We ran DFT-LDA on Ga substituting for C in Cs2MgFeC6N6 (space group Fm-3m) (1 in 12) and found that its total spin magnetic moment of the cell is 1 μ_B and its highest spin magnetic moment among all atomic sites is 0.703 μ_B. We ran GGA-PBEsol on a neutral Cu vacancy (next to 8 Cu and 4 Ni) in Co2Ni3Cu2 (space group I4mm) (35-atom cell) and found that its electronic DOS in a window of about ±0.4 eV centered on the Fermi energy is 1.015 states/eV per atom, its spin polarisation of the electronic states near the Fermi level is -59.23 %, its total spin magnetic moment of the cell is 25.21 μ_B and its highest spin magnetic moment among all atomic sites is 1.712 μ_B. When the tetragonal tetratantalum hafnium pentacarbide (001) surface (space group I4/m) (8.9 Å thick layer) is calculated with GGA-PBEsol, the work function is 3.55 eV. When the (110) surface of In6Ga2Bi (space group C2/m) (8.5 Å film) is calculated with WC, the electronic DOS in a window of about ±0.2 eV centered on the Fermi energy is 0.404 states/eV per atom. When the point defect Va$_\text{Mg}^{0}$ in orthorhombic Pd$_{3}$MgO$_{6}$ (space group Cmmm) (40-site supercell) is calculated with r²SCAN+rVV10, the total spin magnetic moment of the cell is 2 μ_B and the highest spin magnetic moment among all atomic sites is 0.255 μ_B. When TaNb3S8 (space group R-3m) is calculated with HSE06+D3(BJ), the theoretical energy gap is 0.00 eV. When a neutral Cu vacancy (site 1 of 3) in CoCu7 (space group I4/mmm) (32-atom cell) is calculated with GGA-PBEsol, the electronic DOS in a window of about ±0.4 eV centered on the Fermi energy is 0.738 states/eV per atom, the total spin magnetic moment of the cell is 0.002 μ_B and the highest spin magnetic moment among all atomic sites is 1.171 μ_B. We ran MGGAC on the (10-10) surface of MgCd2Zn3S6 (space group P31m) (17.6 Å film) and found that its conduction band minimum below the vacuum level is 3.55 eV.